DFT results

crystal	method	remark	shortest bond between an Ru atom of the adsorbate and an Ru atom of the surface [Å]	closest I(ads)–Ru(surf) contact [Å]	Ru–I bond length in the adsorbate [Å]
RuI adsorbed on the Ru (0001) facet	rev-vdW-DF2	a pose with a barely broken bond is lower; some starts fell apart, so it may be short-lived	2.35	2.73	2.77